| crystal | symmetry | theory | computed band gap [eV] |
|---|---|---|---|
| NaAgTiSe$_{3}$ | P$\bar{3}$1m, No. 162 | hybrid DFT (HSE06) | 1.2 |